Simulation summary

| Formula | Space group | System | Theory | Remark | Result |
|---|---|---|---|---|---|
| Zn_Ga substituent at a Ga dangling-bond site with three N back-bonds near the Si₃N₄/polar-Al₀.₂₅Ga₀.₇₅N interfaces | - | Al₀.₂₅Ga₀.₇₅N side of interface 1 with Si₃N₄ (Al₀.₂₅Ga₀.₇₅N(0001), metal polarity), distance 0.6 Å | HSE06 | one site in one model | net magnetic moment (spin only) in charge state 0 0.00 Bohr magnetons; Zn–N bond length, the shortest bond of the Zn atom, in charge state 0 1.958 Å; IAO charge of the Zn atom, charge state 0 1.45 e |
| breaking of the Ge–O bond of cluster Ge(GeH₃)₃–OGeH₃ (model of the native oxide on germanium) by H₃PO₄ in water | - | 3 extra explicit H2O, [etchant] = 1 M, associative pathway | ωB97M-V/SMD//B3LYP-D4 | this method missed its lab check | ΔG‡ at 25 °C (maximum rise in G from the reactants or any prior minimum) 52.1 kJ mol⁻¹; decadic logarithm of the Eyring–Polanyi rate per bond in s⁻¹ at 25 °C with etchant at 1 mol dm⁻³ 3.7; log10 of the bimolecular Eyring rate constant per bond (L mol⁻¹ s⁻¹, 25 °C, dilute limit) 3.7 |
| reaction Rh(acac)(CO)2(g) + 19/6 O3(g) → Rh(s) + 3 CO2(g) + 4 CO(g) + 7/2 H2O(g) | - | acac: acetylacetonate | ωB97M(2) with measured sublimation enthalpies | the same calculation in ωB97M-V missed its lab check | change in enthalpy on reaction, ΔH, at 298 K -24.14 eV |
| Al₃Ru₂ | I4/mmm | silicon-for-ruthenium substitution, Δμ_i ≤ 0 and vacancy E_f ≥ 0 as the only bounds on the rich limits, no limits from other compounds | optB86b-vdW on r²SCAN geometries | not checked against measurements; may not be converged with the cell's size | dissolution energy of Si from bulk Si (Ru-rich) 2.03 eV; dissolution energy of Si from bulk Si (Al-rich) 0.36 eV |
| a-In-Ga-O (cation ratio In:Ga = 1:5) | - | In atom (bonded to 6 O; 3.44 Å from the defect) at interstitial H (charge +1; as a hydroxyl; nearest metals Ga at 2.4 Å, Ga at 2.6 Å, Ga at 2.9 Å, Ga at 2.9 Å and In at 3.1 Å) | LAK on r²SCAN geometries | such values missed their lab check, which had only other elements; a learned potential made the glass; includes a lasting rearrangement of the glass | ¹¹⁵In nuclear quadrupole coupling constant (C_Q) -150 MHz |
| 8-formula-unit perovskite SrZrO₃ cell containing 2 Nd in place of Sr and 1 vacant Sr site | - | most stable configuration found, stress-free, Pm symmetry, pseudocubic setting (a ≤ b ≤ c) | PBEsol | not checked against measurements; includes local shifts around the defects | site-averaged Zr polar displacement δ_a 0.032 Å; mean Zr polar displacement along the b axis 0.000 Å; mean polar off-centring of zirconium along the c axis 0.034 Å |
| H interstitial near the interface of SiO₂ and Si₀.₅Ge₀.₅(001) strained to Si | - | 0.9 Å inside a-SiO₂ from interface 2, coordinated by 1 O (q = +1) or 1 Si (q = -1) | HSE06 | one site in one model | net magnetic moment (spin only) in charge state -1 0.00 Bohr magnetons; H–Si bond length, the shortest bond of the H atom, in charge state -1 1.524 Å; IAO charge of the H atom, charge state -1 -0.25 e |
| a-In-Zn-O (cation ratio In:Zn = 1:2) | - | In atom (bonded to 6 O at 2.11 to 2.40 Å), pristine structure from quench run 4 | HSE06 on r²SCAN geometries | such values missed their lab check, which had only other elements; a learned potential made the glass | ¹¹⁵In nuclear quadrupole coupling constant (C_Q) -200 MHz |
| bilayer of a-HfO₂ on top of a-In₃GaZn₂O₈ | - | Hf atom (bonded to 7 O at 2.05 to 2.32 Å; bonded to the added O; 3.2 Å into the amorphous HfO2 from the interface) at interstitial O (charge 0; 2.8 Å into the amorphous HfO2 from the interface) in a stack | HSE06 ΔSCF | atoms' shifts narrowly missed their lab check; one small model of the interface; includes a wider rearrangement of the stack; atoms move off their sites; the frozen core made Hf's shifts 21% too large in test molecules | Hf 4f core-level shift relative to the same atom in the defect-free structure -0.04 eV |
| clean Al-adatom AlN(0001̄)-(2×2) surface | - | reaction N2H4(g) → NH2* + NH2* (dissociative adsorption; NH2 goes to the Al adatom and NH2 to the N rest atom) at an adatom and the nearest rest atom (bare Al and bare N), periodic surface cell, 1.00 nm² | transition-state theory on RPBE//r²SCAN+rVV10 | r2SCAN+rVV10 missed its lab check on barriers | log10 of the reaction rate per free site in s⁻¹ from the gas at 1 Torr and 1100 °C 3.1; log10 of the reaction rate per free site in s⁻¹ from the gas at 1 Torr and 1350 °C 3.0; log10 of the reaction rate per free site in s⁻¹ from the gas at 1 Torr and 1600 °C 2.9; log k (base 10, s⁻¹) referenced to the adsorbed state, T = 1100 °C 8.4; log k (base 10, s⁻¹) referenced to the adsorbed state, T = 1350 °C 9.1; log k (base 10, s⁻¹) referenced to the adsorbed state, T = 1600 °C 9.5 |
| isolated Au adatom on Cu(110) under 3% biaxial compressive strain | - | - | transition-state theory on r²SCAN+rVV10 | not checked against measurements | surface-diffusion hop rate per path, lowest-barrier direction, 25 °C 140000 s⁻¹; surface-diffusion hop rate per path, lowest-barrier direction, 100 °C 3.6e+06 s⁻¹; surface-diffusion hop rate per path, lowest-barrier direction, 250 °C 1.5e+08 s⁻¹; surface-diffusion hop rate per path, lowest-barrier direction, 400 °C 1.2e+09 s⁻¹ |
| silicon nitride wet-etch step in which aqueous H₃O⁺ breaks the Si-N bond of the model cluster Si(OH)₃-NHSiH₃ by acid hydrolysis | - | 1 M etchant, no further explicit water, associative path | PBE0-D3(BJ)/SMD//B3LYP-D4 | this method missed its lab check; with so few waters the barrier may be far off; ωB97M-V's Si-N barriers are far below those from measured etch rates | ΔG‡ at 25 °C (maximum rise in G from the reactants or any prior minimum) 60.3 kJ mol⁻¹; decadic logarithm of the Eyring–Polanyi rate per bond in s⁻¹ at 25 °C with etchant at 1 mol dm⁻³ 2.2 |
| ordered Hf₀.₅Zr₀.₅O₂ | Pc | antimony-for-hafnium substitution, total magnetization (μB): 1 for q = -2, 0 for q = -3, metastable minimum for q = -3 | HISS + one-dimensional multiphonon theory with HSE06 coupling | one charge is never the lowest (negative U); the same atoms are lower as another defect; such values missed their lab check badly, and real capture can be far faster | σ_n (direct multiphonon, 300 K, q = -2) 3.2e-20 cm² |
| titanium trialuminide | I4/mmm | niobium diffusion via vacancies, initial configuration Nb on Al site plus V(Al), ground-state pair has Nb shifted to the Ti site | r2SCAN | - | QTAIM charge of Nb in the ground-state configuration -0.34 e; magnetic moment of Nb in the lowest-energy state 0.06 Bohr magnetons; ground-state relaxation volume 1.2 Å³; minimum Nb-Al distance in the ground state 2.66 Å; minimum Nb-Ti distance in the ground state 2.76 Å |
| AlTi₂N | P6₃/mmc | Mn+1AXn (MAX) phase, pulled along [101̄0], remaining stress components fully relaxed | RPBE | the same calculation in r2SCAN missed its lab check | ideal tensile strength (first maximum of the true stress) 22.0 GPa |
| heavily doped AlP (F-43m) with 1.56% substitution of P by Ge ([Ge] = 3.8×10²⁰ cm⁻³) | - | neutral dopants in a periodic supercell, lattice constants fixed at the undoped r2SCAN values, 3m site symmetry, without SOC | r2SCAN | not checked against measurements; another form is close in energy, and other methods may prefer it; one dopant per cell can't show mixed charge states | number of mobile carriers per dopant in the bands of the host 0.00 |
| OH/H-terminated Si(100)-(2×1) (one of each per dimer, all OH on the same side of the dimer row) | - | band of the antisymmetric Hf-Cl stretch of Cl bonded to Hf (one mode per cell) at the reacting site after the step O-H* + HfCl4 → O-HfCl3* + HCl, supercell cross-section 1.2 nm² | PBEsol | not checked against measurements; the product may have lower forms; less sure, as it couples to atoms that were held; rough, from few k-points | total in-plane IR intensity per cell (both components added) 150 km/mol |
| amorphous In-Ga-Zn oxide (In:Ga:Zn = 2:3:1) | - | O atom (bonded to 3 Ga; 2.86 Å from the defect) at an O vacancy holding one H (charge -1; as H on metal; the missing O was bonded to 1 In and 2 Ga; nearest metals Ga at 1.7 Å, In at 1.8 Å, Ga at 2.1 Å, Ga at 3.0 Å and Ga at 3.5 Å) | r2SCAN | not checked against measurements; a learned potential made the glass; the structure isn't a minimum in HSE06; metals trap two of the electrons, and in HSE06 such forms are almost never as stable as charge +1; includes a lasting rearrangement of the glass; without the cell's charged background, about 0.2 eV higher per unit of positive charge; with the core hole its sign may differ | initial-state O 1s core-level binding energy shift relative to the O average in the defect-free film 0.93 eV; initial-state chemical shift of the O 1s XPS binding energy from the same atom's defect-free value 0.39 eV |
| H diffusion along the Mo(110)/β-Si₃N₄(0001) coincidence interface | - | lattices matched 15:2 by surface cells, in-plane rotation 19.5°, Si₃N₄ lattice strained to fit by 3.6% and 1.5% | RPBE | the same calculation in r2SCAN missed its lab check; an idealized interface | relative stability of substitutional H (energy above the lowest-energy H state there) 1.00 eV; excess energy of H on an interstitial site over the most favorable H configuration there 0.00 eV |
| AbC AbC-stacked PtSSe/SnS₂ heterobilayer with PtSSe on top, ordered S-Pt-Se from the bottom | - | stacking notation starts at the bottom, capitals mark anions, common in-plane lattice imposed on the layers | HSE06 on r²SCAN+rVV10 geometries | not checked against measurements | valence band edge E_v relative to the upper vacuum level (at fractional position 0.28 along the line from Γ to K) -5.960 eV; layer 1 character of the valence-band maximum (bottom layer = 1) 15 %; layer 2 character of the valence-band maximum (bottom layer = 1) 85 %; vacuum-aligned CBM at M (top-side vacuum reference) -4.271 eV; fraction of the CBM probability density in layer 1 from the bottom 95 %; fraction of the CBM probability density in layer 2 from the bottom 5 % |
| oxygen vacancy near the HfO₂/GaN(0001) interface | - | 0.8 Å into the amorphous HfO2 from interface 1, the Ga face, (0001), of GaN against HfO2, total charge +1, reaction: H in the O vacancy → the vacancy + H on a nearby anion | r²SCAN + transition-state theory with a kT/h prefactor | one path at one site in one model; the products have a lower arrangement; not checked against measurements | base-10 logarithm of the reverse rate constant (s⁻¹) including zero-point energy at 125 °C 7.4; base-10 logarithm of the reverse rate constant (s⁻¹) including zero-point energy at 400 °C 9.9 |
| nitrogen vacancy near the Al₂O₃/Al₀.₂₅Ga₀.₇₅N(0001) interface | - | interface 1 (Al₂O₃ on Ga-polar Al₀.₂₅Ga₀.₇₅N(0001)), 1.5 Å into the Al₀.₂₅Ga₀.₇₅N | TASK | one site in one model; the defect moves or rebonds away from this site; a lower state of another sort isn't counted; the same calculation in HSE06 missed its lab check | Fermi level position above the Al₀.₂₅Ga₀.₇₅N VBM where the stable charge state changes between +3 and +1 1.16 eV |
| hydroxylated monoclinic HfO2(-111), with 2.3 terminal OH, 2.3 bridging OH and 2.3 H2O per nm² | - | recoil ejection of OH from the surface, OH with 1 O-Hf bond to the surface given a translational kick straight out along the normal, its O starting 0.56 Å under the highest atom, in a 1.31 nm² cell at 0 K | r2SCAN | not checked against measurements | ΔE for removal of neutral OH to infinity (all atoms frozen) 6.04 eV |
| reaction Al(CH₃)₃* + CuI* → Al(CH₃)₃I* + Cu* on Al/Cu-terminated θ-CuAl₂(101) | - | - | rev-vdW-DF2 | this method puts whole depositions too far uphill | surface reaction energy ΔE, each adsorbate in its own cell 0.28 eV |
| ferroelectric Pca2_1 Hf₀.₅Zr₀.₅O₂(001) film sandwiched between O-terminated RuO₂(100) electrodes under short-circuit conditions | - | 8 cation planes thick, ordered alloy, rutile RuO2 strained to fit the film, abrupt single-domain model, polarization counted from cubic fluorite, with 1/2 O added for each outermost cation at its top interface | spin-polarized r²SCAN+rVV10 on geometries relaxed without spin | not checked against measurements | energy difference between polarization states (up minus down) -0.67 J/m2 |
| reaction SiCH3* + H* → CH4* + Si* on Si/Ti-terminated C54-TiSi2(131) (axes a < b < c) | - | - | r²SCAN+rVV10//rev-vdW-DF2 | not checked against measurements | surface reaction energy ΔE, each adsorbate in its own cell -0.21 eV |
| Hf₀.₅Zr₀.₅O₂ with the monoclinic P21/c structure, Na acceptors on 6.25% of the cation sublattice, O-site vacancies (4.69%) providing charge compensation | - | zero pressure, one Hf₁₅Zr₁₅Na₂O₆₁ SQS | r²SCAN+rVV10 | - | monoclinic angle β 99.2 degrees; crystal volume per cation-sublattice site 34.86 Å³ |
| monoclinic ZrO2 | P21/c | Se on O's site, on the O site with 3 Zr neighbours at a mean 2.09 Å, net spin 1 μB at charge +3 and 0 μB at charge +2 | r²SCAN + one-dimensional multiphonon theory with HSE06 coupling | it has rearranged away from the named sites; one charge is never the lowest (negative U); the host also self-traps holes; the repulsion is overstated; depends on where the coupling is taken; such values missed their lab check badly, and real capture can be far faster | hole-capture cross section of the +2 charge state at 300 K, direct multiphonon process 7.1e-20 cm² |
| reaction Al(C2H5)3* + ZrCpCl3* → Al(C2H5)3Cl* + ZrCpCl2* on Al-terminated D023-ZrAl3(110) | - | - | harmonic transition-state theory on r²SCAN+rVV10//rev-vdW-DF2 | the same calculation in rev-vdW-DF2 missed its lab check on barriers | log10(k_f/s⁻¹) at 200 °C, per site at unit coverages 3.4; log10(k_f/s⁻¹) at 300 °C, per site at unit coverages 5.1; log10(k_f/s⁻¹) at 400 °C, per site at unit coverages 6.3; log₁₀(k_−1/s⁻¹), reverse step, per site with θ = 1 for each reacting adsorbate, T = 300 °C 4.5 |
| VN | P-6m2 | Os migration by the vacancy mechanism, on N's site, paired with a vacancy of N, rich limits set by the pure elements or spontaneous vacancies, ignoring other compounds | r2SCAN | this method missed its lab check; diffusion in real samples may be far faster | Q with thermal equilibrium vacancies (V-rich limit) 3.12 eV; Q with thermal equilibrium vacancies (N-rich limit) 5.83 eV |
| alpha-Al2O3 | R-3c | Ca on Al's site next to F on O's site, charge +1, spin 1/2, about C1 symmetry, nucleus: Ca with 5 O at 2.07 to 2.30 Å and 1 F at 2.10 Å, part of the defect, 4.06 Å from the atom with the most spin | r²SCAN on HSE06 geometries | the sign means little, as η is near 1 | ⁴³Ca nuclear quadrupole coupling constant 3.45 MHz |
| NH₂NH_ad on the ruthenium (101̄5) facet already bearing Cp ligands at a surface density of 1.8 nm⁻² | - | cell cross-section 1.69 nm^2 | r²SCAN+rVV10//rev-vdW-DF2 | the same calculation in rev-vdW-DF2 missed its lab check on clean surfaces | formation energy w.r.t. NH₃(g) + H₂(g) 0.23 eV |